First-principles data

We ran BLYP on a (101) film of MgZr2Au3 (about 12 Å thick ({301} on the underlying tetragonal axes), with Hg for the outermost Au) and found that its calculated band-gap energy is 0.00 eV.